Computed values

Within PET-MAD-S 1.6 (machine-learned potential), monoclinic ScGa$_{2}$Cu$_{3}$O$_{6}$ in C2/m, No. 12 is found to have a transverse speed of sound in a polycrystal of 3.232 km/s and an elastic Debye temperature of 478.2 K.
monoclinic Rb$_{2}$PdSeS in C2/m, No. 12 was studied in PBE0, where its transverse speed of sound in a polycrystal equals 1.825 km/s and its elastic Debye temperature equals 199.2 K.
orthorhombic Ca$_{3}$SSe$_{2}$ in Immm, No. 71 was studied in PBEsol, where its transverse speed of sound in a polycrystal equals 3.232 km/s and its elastic Debye temperature equals 367.5 K.
Within PET-OMAD-S (machine-learned potential), tetragonal MgY$_{3}$GaSi in I4/mmm, No. 139 is found to have a transverse speed of sound in a polycrystal of 2.091 km/s and an elastic Debye temperature of 245.9 K.
Within PBEsol, monoclinic bismuth niobate in P2/c, No. 13 is found to have a transverse speed of sound in a polycrystal of 2.675 km/s and an elastic Debye temperature of 378.9 K.
orthorhombic K$_{4}$Ca$_{2}$Cd$_{2}$BiSb$_{3}$ in Fmm2, No. 42 was studied in HISS, where its transverse speed of sound in a polycrystal equals 1.817 km/s and its elastic Debye temperature equals 182.9 K.
Within PBEsol, monoclinic Cu$_{2}$CrScO$_{4}$ in C2/m, No. 12 is found to have a transverse speed of sound in a polycrystal of 3.122 km/s and an elastic Debye temperature of 462.0 K.
orthorhombic LuBr$_{2}$I in Cmcm, No. 63 was studied in PBEsol, where its transverse speed of sound in a polycrystal equals 1.084 km/s and its elastic Debye temperature equals 115.0 K.
Within PET-OMat-S (machine-learned potential), monoclinic Ni$_{5}$PtB$_{6}$ in Cm, No. 8 is found to have a transverse speed of sound in a polycrystal of 2.607 km/s and an elastic Debye temperature of 414.9 K.
orthorhombic ordered Sc$_{0.5}$In$_{0.5}$N in Pmn2$_{1}$, No. 31 was studied in PBEsol, where its transverse speed of sound in a polycrystal equals 2.948 km/s and its elastic Debye temperature equals 402.6 K.
monoclinic BaSr$_{2}$CaSeS$_{3}$ in Pm, No. 6 was studied in PET-OMat-S (machine-learned potential), where its transverse speed of sound in a polycrystal equals 2.776 km/s and its elastic Debye temperature equals 297.7 K.
Within LDA, tetragonal TlInSeBr$_{6}$ in I$\bar{4}$, No. 82 is found to have a transverse speed of sound in a polycrystal of 1.103 km/s and an elastic Debye temperature of 121.7 K.